First-principles data

Within band alignment (HSE06, as a correction to r2SCAN+rVV10), the (001) surface of Hf2Br6Cl (P-1) (against: TiO2) is found to have a HSE06 conduction band minimum of the most stable surface referenced to the rutile TiO₂ CBM of 0.98 eV, a hole barrier height from rutile TiO₂ (HSE06) of -3.25 eV and a HSE06 barrier height min(Φ_e, Φ_h) from TiO₂ (rutile) of -3.25 eV.
The (101̄2) facet of AlB2-type zirconium diboride (P6/mmm, hexagonal) was studied in PBE, where its specific surface energy equals 3.38 J/m2.
Within r2SCAN, the (1 1 2) facet of Ti₅SbTe₂ (I4/mcm, tetragonal) is found to have an E_vac − E_F of 3.57 eV.
Within r2SCAN, MgZrSb2O8 (P2) is found to have a cell volume per atom of 11.6 Å^3/atom.